Q: What does vdW-DF2 give for a neutral N vacancy defect in ZrCaN$_{2}$ (R$\bar{3}$m) (28 atoms/cell)?
A: The calculated widest gap near the Fermi level is 1.049 eV and the calculated gap between filled and empty levels is 0.000 eV.

Q: What does r2SCAN meta-GGA give for Zr3Pd4Ge2Si2 (C2/m)?
A: The lattice constant a is 7.911 Å, the lattice constant b is 13.32 Å and the lattice constant c is 4.002 Å.